[rev-vdW-DF2//r2SCAN+rVV10] bare tungsten(110), methoxo(methyl)bis(methylcyclopentadienyl)hafnium adsorbed on a full inhibitor layer of acetic acid (bound by AcOH → C2H3O2* + ½ H2; 7.4 per nm²), less one molecule per cell,, 1.48 nm² surface unit cell (remark: not checked against measurements): molecular adsorption energy, E(surface + molecule) − E(surface) − E(molecule) = -0.46 eV
[optB88-vdW//r2SCAN+rVV10] methyl-modified amorphous SiO2 (SiOCH surrogate, 2.8 Si-CH3 and 1.4 OH groups/nm²) with O-H* converted to O-MoF5* by MoF6 through HF elimination, H2 adsorbed, 1.45 nm² surface unit cell (remark: not checked against measurements; one patch of a glass that a learned potential made; the slab may have a lower form): molecular adsorption energy, E(surface + molecule) − E(surface) − E(molecule) = -0.15 eV
[ωB97M-V//r2SCAN+rVV10] a-Si3N4 surface bearing 4.3 NH2 groups and 4.3 NH groups per nm², (dimethylamino)dimethyl(3,3,3-trifluoropropyl)silane adsorbed, 1.16 nm² surface unit cell (remark: not checked against measurements; one patch of a glass that a learned potential made; the slab has a lower form): molecular adsorption energy, E(surface + molecule) − E(surface) − E(molecule) = -0.96 eV
[optB88-vdW//r2SCAN+rVV10] OH-terminated amorphous Al2O3 (7.2 OH nm⁻²), bis(cyclopentadienyl)dihydridomolybdenum adsorbed on a full inhibitor layer of aniline (bound by aniline + OH* → C6H6N* + H2O; 4.5 per nm²), 1.11 nm² surface unit cell (remark: not checked against measurements; one patch of a glass that a learned potential made; the slab has a lower form): molecular adsorption energy, E(surface + molecule) − E(surface) − E(molecule) = -0.64 eV
[r2SCAN+rVV10] bare Ru(0001), trimethylaluminium adsorbed on a full inhibitor layer of aniline (bound by aniline → C6H6N* + ½ H2; 1.9 per nm²), 1.57 nm² cell (remark: not checked against measurements): molecular adsorption energy, E(surface + molecule) − E(surface) − E(molecule) = -1.56 eV
[optB88-vdW//r2SCAN+rVV10] bare copper(111), tricarbonyl(trimethylenemethane)ruthenium adsorbed on a full inhibitor layer of benzotriazole (bound by benzotriazole → C6H4N3* + ½ H2; 4.7 per nm²), less one molecule per cell,, 1.48 nm² surface unit cell (remark: not checked against measurements): molecular adsorption energy, E(surface + molecule) − E(surface) − E(molecule) = -0.74 eV
[ωB97M-V//r2SCAN+rVV10] amorphous HfO2 with 6.7 OH per nm², phenylphosphonic acid adsorbed, 1.19 nm² cell (remark: not checked against measurements; one patch of a glass that a learned potential made): molecular adsorption energy, E(surface + molecule) − E(surface) − E(molecule) = -2.06 eV
[r2SCAN+rVV10] bare molybdenum(110), bis(tert-butylimido)bis(dimethylamido)molybdenum adsorbed on a full inhibitor layer of butylphosphonic acid (bound by BuPO3H2 → PC4H10O3* + ½ H2; 5.9 per nm²), less one molecule per cell,, 1.54 nm² surface unit cell (remark: not checked against measurements; the reference layer relaxed to a lower form): molecular adsorption energy, E(surface + molecule) − E(surface) − E(molecule) = -0.68 eV
[r2SCAN+rVV10] pristine (100) surface of TiN, MoCl5 adsorbed on a full inhibitor layer of trimethoxy(phenyl)silane (bound by SiPh(OMe)3 → SiC8H11O2* + CH3O*; 1.1 per nm²), less one molecule per cell,, 1.78 nm² surface unit cell (remark: not checked against measurements): molecular adsorption energy, E(surface + molecule) − E(surface) − E(molecule) = -7.14 eV